a free-standing (101) film of 8 cation layers cut from polar orthorhombic (Pca21) Hf0.5Zr0.5O2, polar axis c, Hf and Zr in alternate planes, with 1 HF taken up on each face per 37 Å² cell by r2SCAN+rVV10 (remark: not checked against measurements; it may have no barrier to the lower form; only metastable) → d_7,8 (cation layers numbered from the P+ surface) 1.686 angstrom
freestanding HfO$_{2}$ membrane with (101) faces and 8 cation layers, derived from the polar oIII polymorph (Pca2_1), polar axis c, with 3 HCl taken up on each face per 36 Å² cell by r2SCAN+rVV10 (remark: not checked against measurements; it may have no barrier to the lower form; only metastable) → d_7,8 (cation layers numbered from the P+ surface) 1.920 angstrom